compound; symmetry; case; functional; remark; result
1T-VCl2; -; -; r2SCAN+U+rVV10; -; net magnetization 0.00 μB per atom
RbKAs2P; Fmmm; -; r2SCAN+rVV10; -; "m*_DOS (electrons) 0.70 m_e; N_c at 300 K 1.5e+19 cm^-3; E_CB2 − E_CB1 0.33 eV; effective mass of holes 0.74 m_e; hole density-of-states effective mass 0.88 m_e; effective density of states at the valence band edge at 300 K 2.1e+19 cm^-3"
K4AsH; C2/c; -; r2SCAN+rVV10 shifted to the HSE06 gap; -; "refractive index at 589 nm for light polarized at 13° to a 2.26; refractive index n_b at 589 nm 1.93; 589 nm refractive index for polarization 51° off the c-axis 2.36"
C13H14N2O3S; P-1; -; r2SCAN+rVV10; -; "energy above the ground-state hull 189 meV per atom; cohesive energy 4.90 eV atom⁻¹; density 1.54 g cm⁻³"
MoTeS; R3m; -; r2SCAN+rVV10; -; ΔH_f -0.59 eV atom⁻¹
SrMg11Cu; C2/m; -; r²SCAN; -; "occupation n_3d per Cu atom 9.9; occupied Cu 3d band centre relative to E_F -2.91 eV"
Sc3CrC3; Cmcm; -; r²SCAN; -; "worst-axis resistivity scaling figure of merit ρ_0 × λ 58.1 ×10⁻¹⁶ Ω m²; spin polarization of the current 23 %"
Sr2IrZn3Sn4; P-4m2; 119Sn Mössbauer spectrum; r²SCAN; -; average isomer shift relative to CaSnO3 or SnO2 1.97 mm/s
ErMoB4; Pbam; -; HSE06; 4f levels left out; computed minimum vertical gap between the valence and conduction bands 0.66 eV
MgHgF6; R-3; -; HSE06; -; computed bandgap energy 2.43 eV
TmOsB2; Pnma; -; r²SCAN; metallic, and in good metals electrons carry most of the heat; "Pugh ratio (K/G) 1.60; longitudinal sound velocity v_L 5.63 km/s; transverse acoustic velocity 3.29 km/s; mean acoustic wave velocity 3.64 km/s; θ_D 473 K; minimum lattice thermal conductivity 1.3 W/(m K)"
Rh3PtZn4; P4/mmm; -; r²SCAN; -; Fermi-level density of states 0.35 per eV per atom